DFT results

| crystal | system | theory | remark | pKa at 25 °C |
|---|---|---|---|---|
| the aqueous equilibrium [Fe(C2H5NO2)(OH)(H2O)4]²⁺ ⇌ [Fe(C2H4NO2)(OH)(H2O)3]⁺ + H2O + H⁺ | ligand, in any protonation state: glycinate | PBE0-D3(BJ)/SMD//B3LYP-D4 with 12 explicit outer waters | the same calculation in ωB97M-V/SMD missed its lab check; the method's mean absolute error on like measurements is 2.2 log units | 0.1 |
| proton dissociation step [Ru(CH3N5)(OH)(H2O)4]^2+ <=> [Ru(CH3N5)(OH)2(H2O)3]^+ + H^+ in water | ligand, in any protonation state: 5-aminotetrazolate | LC-ωPBE-D3(BJ)/SMD//B3LYP-D4 with no outer waters and a literature proton hydration energy | the same calculation in ωB97M-V/SMD missed its lab check; the method's mean absolute error on like measurements is 4.1 log units | 1.1 |